Computed values

K₂ZnCoF₆ in P4/mmm, tetragonal
functional: HSE06 hybrid DFT
sizes of the largest moments within atomic spheres (Co): 2.64 μB

BaNiAs in Pnma, orthorhombic
functional: r2SCAN+rVV10
colour CIELAB (L*): 67
colour CIELAB (a*): 3
colour CIELAB (b*): 6
colour CIELAB (C*): 6

Ag₆Au₅Zn in Immm, orthorhombic
functional: r2SCAN meta-GGA
energy of formation: -0.08 eV per atom

ordered Mg₀.₅Zn₀.₅VO₃ in Cm, monoclinic
functional: r2SCAN+U
energy above hull: 59 meV/atom
density: 3.64 g/cm³

Ba₅Si₂N₆ in C2/c, monoclinic
functional: r2SCAN meta-GGA
distance to the next valence band: 0.00 eV

ordered CuIn₀.₅Al₀.₅S₂ in I4̄, tetragonal
functional: r2SCAN meta-GGA
mean Bader charge (Cu): 0.53 e
mean Bader charge (In): 1.33 e
mean Bader charge (Al): 2.33 e
mean Bader charge (S): -1.18 e

Y₃Ni₂Ge₇ in Cmmm, orthorhombic
functional: r2SCAN meta-GGA
electrons per atom (filled shells, Y 4d): 2.2
band centre from the Fermi level (filled shells, Y 4d): -3.07 eV
electrons per atom (filled shells, Ni 3d): 8.9
band centre from the Fermi level (filled shells, Ni 3d): -2.67 eV
electrons per atom (filled shells, Ge 4s): 1.4
band centre from the Fermi level (filled shells, Ge 4s): -8.83 eV

Nb₂O₂(Se₂O₅)(SeO₃)₂ in Pc, monoclinic
functional: r2SCAN meta-GGA
bulk over shear modulus: 1.54
longitudinal sound speed: 3.99 km/s
transverse sound speed: 2.35 km/s
mean sound speed: 2.61 km/s
Debye temperature: 318 K
minimum lattice thermal conductivity: 0.81 W/(m K)

Pt₃In₂Sn in Cmcm, orthorhombic
functional: r2SCAN meta-GGA
wavelength (dip in reflectance): 460 nm
reflectance (dip in reflectance): 44 %

Nb₂PtSe₂S₄ in C2/m, monoclinic
functional: r2SCAN+rVV10
energy of formation: -0.93 eV per atom

ordered KCaSb₀.₅P₀.₅ in P4mm, tetragonal
functional: r2SCAN+rVV10
field gradient Vzz (Ca): -2.06 ×10²¹ V/m²
field gradient's asymmetry (Ca): 0.73
quadrupole coupling size (Ca): 2.04 MHz
highest NQR line (Ca): 0.412 MHz
field gradient Vzz (Sb): 7.35 ×10²¹ V/m²
field gradient's asymmetry (Sb): 0.00

Sr₃Ga₉Al₂ in Immm, orthorhombic
functional: r2SCAN meta-GGA
mean Bader charge (Sr): 1.30 e
mean Bader charge (Ga): -0.53 e
mean Bader charge (Al): 0.46 e